According to r2SCAN, the 193Ir Mössbauer spectrum of Cr3IrN (space group Pm-3m, no. 221) has a ΔEQ(Ir) of 0.79 mm/s, an iridium electric field gradient (Vzz) of 5.13 ×10²¹ V/m² and an asymmetry parameter of the electric field gradient at Ir of 0.00.